Simulation summary

According to r²SCAN, LuTaB$_{4}$ (P6/mmm) has a magnetic moment per atom of 0.00 Bohr magnetons per atom.
At the r²SCAN level, an IrSiS(100) slab (P2$_{1}$/c) shows an ionization energy of 5.63 eV.